Crystal  Symmetry  Case  Functional  Remark  Result
double perovskite Ca$_2$GaTaO$_6$  -  -  r²SCAN  -  shortest Ga–O distance 1.98 angstrom; shortest Ta–O distance 1.98 angstrom; shortest Ca–O distance 2.34 angstrom
GaOCl  Pmmn  -  r²SCAN+rVV10  without LO-TO splitting  highest phonon wavenumber at q = 0 (without LO–TO splitting) 748 cm^-1
monoclinic ThPo$_2$Br$_2$  C2/m  -  r²SCAN+rVV10  -  average on-site force constant of Th 144 N/m; average on-site force constant of Po 74 N/m; average on-site force constant of Br 60 N/m
monoclinic C$_4$H$_8$Cl$_2$CoO$_2$  C2/c  -  r²SCAN+rVV10  -  u$_{rms}$(C) along a at 298 K 0.131 angstrom; u$_{rms}$(C) along b at 298 K 0.127 angstrom; rms thermal displacement of C atoms parallel to c at 298 K 0.150 angstrom; u$_{rms}$(O) along a at 298 K 0.131 angstrom; u$_{rms}$(O) along b at 298 K 0.123 angstrom; rms thermal displacement of O atoms parallel to c at 298 K 0.154 angstrom
monoclinic CaPdF$_5$  C2/c  -  r²SCAN  -  shortest Pd–F distance 1.93 angstrom; shortest Ca–F distance 2.20 angstrom
monoclinic Bi(SO$_3$)F  P2$_1$/m  -  r²SCAN  -  electronic part of the relative permittivity (ε$_{el}$) 3.32; ε$_{ionic}$ 13.8; refr. index 1.82; birefringence 0.215; sub-gap reflectivity R 0.085; electronic polarizability 10.8 Å³ per formula unit
monoclinic Sr$_2$Pd$_3$O$_8$  C2/m  -  r²SCAN  -  vibrational frequency with the highest IR intensity 494 cm^-1; highest infrared intensity among the vibrational modes 1782 km/mol; total intensity of the IR-active modes 7520 km/mol; ω$_{LO}$,max 655 cm^-1
monoclinic La$_2$MnO$_6$  C2/c  calculated at 300 K  r²SCAN+U  -  ω at 50% κ$_{ph}$ accumulation 57 cm^-1; ω at 90% κ$_{ph}$ accumulation 258 cm^-1
ZrP2Se6  R3  at 300 K  r²SCAN+rVV10  -  median free path ℓ of the phonons that carry heat 37 nm; median v$_g$ (heat carriers) 1.7 km s⁻¹; median relaxation time of heat-carrying phonons 20 ps
triclinic KSn(SO$_4$)F  P$\bar{1}$  holes  r²SCAN+SOC  -  highest power factor normalised by the relaxation time at 300 K 5.9 ×10¹⁰ W/(m K² s); highest power factor normalised by the relaxation time at 600 K 15 ×10¹⁰ W/(m K² s); highest power factor normalised by the relaxation time at 900 K 21 ×10¹⁰ W/(m K² s)
hexagonal La$_7$Pd$_3$  P6$_3$mc  -  r²SCAN  -  La RMS displacement per axis at 298 K 0.134 angstrom; Pd RMS displacement per axis at 298 K 0.139 angstrom
cubic TbP  Fm$\bar{3}$m  -  HSE  -  σ/τ at zero doping and T = 300 K 67 ×10¹⁸ per Ω m s; σ/τ at zero doping and T = 600 K 68 ×10¹⁸ per Ω m s; σ/τ at zero doping and T = 900 K 71 ×10¹⁸ per Ω m s